Pca2_1 ZrO2 (100) slab in vacuum (8 cation layers), polar axis c, bare by HSE06 on r2SCAN+rVV10 geometries (remark: not checked against measurements; the k-mesh can miss a band edge) => ionization energy averaged over both surfaces 8.30 eV, depth of the conduction band minimum below the vacuum level, averaged over both faces 3.19 eV, calculated bandgap (counting any surface states) 5.1 eV
isolated slab with 8 metal-atom layers built from bulk P42/nmc HfO2 in the (100) orientation, indexed on a 3.6 × 3.6 × 5.2 Å cell, in-plane lattice relaxed, with areas as cut, bare by one-shot HSE06 on r2SCAN+rVV10 orbitals and geometries (remark: not checked against measurements; the film left that phase as it relaxed, and what it became depends on the search; the k-mesh can miss a band edge) => ionization energy averaged over both surfaces 7.62 eV, depth of the conduction band minimum below the vacuum level, averaged over both faces 1.72 eV, calculated bandgap (counting any surface states) 5.9 eV